First-principles data

We ran HSE06 ΔSCF on r²SCAN+rVV10 geometries on an F atom (bonded to Hf of the surface) of intact adsorbed SF4 on hydroxylated monoclinic HfO2(-111), with 2.3 terminal OH and 2.3 bridging OH per nm² (coverage 0.76 per nm²) (remark: not checked against measurements; partly dissociated, with a bond stretched by over 18%; at best metastable, as a reacted form is lower) and found that its F 1s core-level binding energy shift ΔE_B referenced to F in the 1.66 Å F–S bond of the free SF4 molecule is -3.39 eV.